crystal, space group, case, theory, remark, result
CrRh3, Pm-3m, -, PBEsol+DMFT, -, largest screened d-shell local moment in the paramagnetic phase 1.622 μ_B; largest instantaneous d-shell moment m_inst 2.623 μ_B
Al3 Ga1 Ni3, R-3m, -, SCAN, -, calculated bandgap 0.00 eV
A15 Nb3Au, -, "Zr_Au, 12.5% Zr", DFT (PBEsol), -, density of states within about 0.4 eV of the Fermi energy 1.116 states/eV per atom
Ga5AlN5As, P3, -, DFT (PBEsol), doubtful, direction-averaged optical dielectric constant 7.202; direction-averaged n(0) 2.684